compound  symmetry  case  theory  remark  result
MgCo₆Ge₆  P6/mmm, hexagonal  (0001) in-plane biaxial strain of +3%  GGA-PBEsol  doubtful  E(ε) − E(0) 23.73 meV atom⁻¹
molybdenum(IV) sulfide (MoS₂)  -  2D slab, +2.4% in-plane biaxial strain  WC  -  E(ε) − E(0) 16.17 meV atom⁻¹; average in-plane stress σ_2D (+ tensile, − compressive) 3.780 N/m
CuPt-ordered Ga₂PAs  R3m, rhombohedral  uniaxial strain ε = +1.5% along [112̄0]  GFN1-xTB (tight binding)  -  E(ε) − E(0) 1.339 meV atom⁻¹; uniaxial normal stress (compression negative) 1.261 GPa
Ga₂AlN₃  Cm, monoclinic  (001) in-plane biaxial strain of +1.5%  MACE-MPA-0 (machine-learned potential)  -  E(ε) − E(0) 4.983 meV atom⁻¹; mean biaxial stress (tension positive) 4.636 GPa
BaSrZr2O6  Amm2  -1% biaxial strain in the (001) plane  SevenNet-0 (machine-learned potential)  -  E(ε) − E(0) 2.758 meV atom⁻¹; mean biaxial stress (tension positive) -2.961 GPa
SnGe₂N₄  Imma, orthorhombic  (001) in-plane biaxial strain of +1%  PET-OMAD-S (machine-learned potential)  -  E(ε) − E(0) 2.280 meV atom⁻¹; mean biaxial stress (tension positive) 3.361 GPa
lanthanum(II) bromide (LaBr₂)  -  2D slab, +4% in-plane biaxial strain  MACE-MPA-0 (machine-learned potential)  -  E(ε) − E(0) 15.55 meV atom⁻¹; average in-plane stress σ_2D (+ tensile, − compressive) 1.209 N/m
silicon(IV) oxide (SiO₂)  Pna2₁, orthorhombic  (001) in-plane biaxial strain of -1.5%  GGA-PBE  -  E(ε) − E(0) 1.245 meV atom⁻¹; mean biaxial stress (tension positive) -0.778 GPa
sodium lanthanum titanate (NaLaTi₂O₆)  I4̄2m, tetragonal  (001) in-plane biaxial strain of -1.2%  GGA-PBEsol  -  E(ε) − E(0) 3.606 meV atom⁻¹; mean biaxial stress (tension positive) -3.974 GPa
Sr₂H₂ClBr  P4mm, tetragonal  uniaxial strain ε = +0.8% along [100]  PET-MAD-S 1.6+D3(BJ) (machine-learned potential)  -  E(ε) − E(0) 0.215 meV atom⁻¹; uniaxial normal stress (compression negative) 0.437 GPa
lime (calcia)  -  (001) in-plane biaxial strain of +1%  rigid-ion Morse (force field)  -  E(ε) − E(0) 2.415 meV atom⁻¹; mean biaxial stress (tension positive) 2.759 GPa
MAX-phase Mo₂GaC  -  (0001) in-plane biaxial strain of +2.4%  GGA-PBEsol  doubtful  E(ε) − E(0) 8.963 meV atom⁻¹
titanium(IV) oxide (TiO₂)  Fd3̄m, cubic  (001) in-plane biaxial strain of -1.5%  rigid-ion Morse (force field)  -  E(ε) − E(0) 2.200 meV atom⁻¹; mean biaxial stress (tension positive) -1.015 GPa
Ga₈P₃NAs₄  R3m, rhombohedral  (0001) in-plane biaxial strain of +1.5%  MACE-MPA-0 (machine-learned potential)  -  E(ε) − E(0) 4.400 meV atom⁻¹; mean biaxial stress (tension positive) 2.208 GPa
SrCaTiSnO₆  I4̄, tetragonal  (100) in-plane biaxial strain of -1.5%  PET-OMat-S (machine-learned potential)  -  E(ε) − E(0) 5.617 meV atom⁻¹; mean biaxial stress (tension positive) -4.862 GPa
rock-salt TiN  Fm-3m  +1% uniaxial strain along [001]  GFN1-xTB (tight binding)  -  E(ε) − E(0) 0.933 meV atom⁻¹; uniaxial normal stress (compression negative) 2.542 GPa
HfTi3O8  P2  +1% biaxial strain in the (001) plane  PET-OMAD-S+D3(BJ) (machine-learned potential)  -  E(ε) − E(0) 2.189 meV atom⁻¹; mean biaxial stress (tension positive) 3.331 GPa
Cu₂FeSiTe₄  Fmm2, orthorhombic  (001) in-plane biaxial strain of -0.8%  SevenNet-0 (machine-learned potential)  -  E(ε) − E(0) 0.415 meV atom⁻¹; mean biaxial stress (tension positive) -0.315 GPa
InGa₃Se₃S  P3m1, trigonal  (0001) in-plane biaxial strain of +2%  rev-vdW-DF2  -  E(ε) − E(0) 5.618 meV atom⁻¹; mean biaxial stress (tension positive) 1.799 GPa
Cu₂AsBr  P3m1, trigonal  uniaxial strain ε = +1.5% along [112̄0]  SevenNet-0 (machine-learned potential)  -  E(ε) − E(0) 0.137 meV atom⁻¹; uniaxial normal stress (compression negative) 0.147 GPa
Sn₃Ge₂SiN₈  Pm, monoclinic  (001) in-plane biaxial strain of +1%  GGA-PBEsol  -  E(ε) − E(0) 1.931 meV atom⁻¹; mean biaxial stress (tension positive) 2.307 GPa
matlockite-type BaFBr  -  uniaxial strain ε = +1.2% along [110]  PET-OMat-S (machine-learned potential)  -  E(ε) − E(0) 0.489 meV atom⁻¹; uniaxial normal stress (compression negative) 0.497 GPa
Ge₃Si  P3̄m1, trigonal  (112̄0) in-plane biaxial strain of +1%  DFT-LDA  -  E(ε) − E(0) 2.279 meV atom⁻¹; mean biaxial stress (tension positive) 1.752 GPa
MgSc₇  P6̄m2, hexagonal  (0001) in-plane biaxial strain of -1.2%  PET-OMat-S (machine-learned potential)  -  E(ε) − E(0) 2.173 meV atom⁻¹; mean biaxial stress (tension positive) -1.211 GPa